Simulation summary

transition-state theory on r2SCAN+rVV10 predicts that the reaction SiH2(NEt2)2 → SiH(NEt2)2* + H* (SiH2(NEt2)2 = bis(diethylamino)silane) at a full inhibitor layer of aniline (bound by aniline → C6H6N* + ½ H2; 2.6 per nm²) on bare Mo(110) (1.54 nm² cell, gas at 10 Pa) (remark: not checked against measurements; a product has no bond to the surface, and might desorb; assumes that the H is carried off; with estimated vibrations) has a log10(net TOF / s⁻¹) at 150 °C, without competing reactions of -15.2, a log10(net TOF / s⁻¹) at 250 °C, without competing reactions of -12.9 and a log10(net TOF / s⁻¹) at 350 °C, without competing reactions of -11.3.
HSE06 on r2SCAN geometries predicts that an H atom (of a hydroxyl; nearest O at 0.971 and 2.28 Å; its O has In at 2.17 Å (which has 5 O), In at 2.19 Å (5 O), In at 2.61 Å (6 O)) at an O vacancy holding two H (charge +2; as one H on metal and a hydroxyl; the missing O was bonded to 4 In; nearest metals In at 1.9 Å, In at 2.2 Å, In at 2.3 Å, In at 2.5 Å and In at 3.7 Å) in In2O3 in the amorphous phase (remark: such values missed their lab check, which had only other elements; a learned potential made the glass) has a ²H QCC (C_Q) of 0.289 MHz and a quadrupolar asymmetry parameter ηQ of 0.06.
HSE06 at r2SCAN's lattice predicts that interstitial O in zinc-blende GaAs (F-43m) (charge 0, C1 symmetry, local vibrational mode: the 2nd highest of 2) has an ω_harm (64-site cell, 1 k-point) of 429 1/cm.
r2SCAN with HSE06 band edges predicts that a Ga atom occupying a Zr lattice site in t-ZrO2 (Δμi = 0 for all elements, relative to the elemental phases) (remark: not checked against measurements) has an energy of defect formation with the Fermi level at the gap centre of 5.75 eV and an equilibrium charge state for a mid-gap Fermi level of -1 e.
ωB97M-V/SMD//B3LYP-D4 with no outer waters predicts that the aqueous-phase ligand exchange [Ba(H2O)9]²⁺ + C2H4NO2⁻ → [Ba(C2H4NO2)(H2O)8]⁺ + H2O (ligand, in any protonation state: glycinate) (remark: this method missed its lab check; the method's mean absolute error on like measurements is 8.1 log units) has a log10 of the stability constant at 25 °C of 1.8 and a standard Gibbs free energy of reaction at 25 °C of -10.4 kJ/mol.
DFT-LDA predicts that t-phase ZrO2 (P42/nmc) with 6.25% La (cation-site basis) and 1.56% compensating O vacancies (O-site basis) (epitaxially strained to the (111) plane of the polar phase at 0% biaxial strain, in its own lowest-energy orientation, single Zr30La2O63 SQS) (remark: the same calculation in r2SCAN+rVV10 missed its lab check) has a mean strain-clamped static permittivity, electronic plus ionic of 45.3, an out-of-plane static permittivity at fixed strain, fourfold axis about 55° from the film normal of 49.3, a smallest eigenvalue of the static εr tensor at zero strain change of 23.5, a middle eigenvalue of the static dielectric tensor at fixed strain of 48.8 and a largest principal static relative permittivity ε^S of 63.7.
PBE0-D3(BJ) on r2SCAN+rVV10 geometries gives the reaction Mg-O + H2O → Mg-OH + H-O of one molecule with one Mg-O bond in amorphous CaMgSi2O6 (at one 1.91 Å bond picked as typical, with the attacked Mg bonded to 4 O, and the leaving O to 1 Si, 1 Mg and 1 Ca at angles of 98° and 142° to the bond) (remark: the same calculation in r2SCAN+rVV10 missed its lab check on reaction energies; a learned potential made the glass; other bonds change too; the search is unsure in glasses with a metal; the attacked bond doesn't fully break) a net reaction energy E_rxn (reference: molecule in vacuum and empty glass matrix, negative values favorable) of 0.71 eV.
r2SCAN-D4//ωB97X-D3(BJ) predicts that gaseous RuF3⁺ (triplet, cation of: ruthenium trifluoride) (remark: a ground state's spin is unsure) has a quintet–triplet electronic energy gap (EQ − ET) of -0.10 eV.
r2SCAN with HSE06 band edges gives a Ni atom occupying an Al lattice site in 2H-AlN (remark: a charge may not be stable; this method missed its lab check) a most positive stable charge state of 2 e.
transition-state theory on ωB97M(2)//PBE0-D3(BJ) gives the gas-phase reaction Zn(acac)2 + HF → ZnF(acac) + Hacac (acac: acetylacetonato) (remark: not checked against measurements; the saddle lies below the separated products; the barrier from the reactants' complex may be much higher) a log10 of the effective first-order rate constant in s⁻¹ for 100 Pa of coreactant at 200 °C of 1.8, a log10 of the effective first-order rate constant in s⁻¹ for 100 Pa of coreactant at 300 °C of 2.0 and a log10 of the effective first-order rate constant in s⁻¹ for 100 Pa of coreactant at 400 °C of 2.2.
LAK on r2SCAN geometries predicts that a Ga atom (neighbours O at 1.81, 1.82 and 1.87 Å; nearest metal In at 2.81 Å; 1.85 Å from the defect) with the most spin in its sphere at an O vacancy (charge +1; the missing O was bonded to 2 In and 1 Ga; nearest metals Ga at 1.8 Å, In at 2.1 Å, Zn at 3.3 Å, In at 3.5 Å and In at 3.7 Å) in low-density amorphous InGaZnO4 (4.75 g/cm³) (remark: not checked against measurements; a learned potential made the glass; the isotropic part lacks core polarization; this form is never the stable one in HSE06) has a ⁶⁹Ga Fermi-contact hyperfine constant of 1015 MHz, a ⁶⁹Ga hyperfine tensor eigenvalue closest to zero of 957 MHz, a ⁶⁹Ga hyperfine tensor eigenvalue of second-largest magnitude of 958 MHz and a ⁶⁹Ga hyperfine tensor eigenvalue of greatest magnitude of 1129 MHz.
B2GP-PLYP-D3(BJ)//ωB97X-D3(BJ) predicts that the gas-phase dissociation LuOCl → LuCl + O (remark: not checked against measurements) has a ΔE_diss(0 K) of 5.49 eV.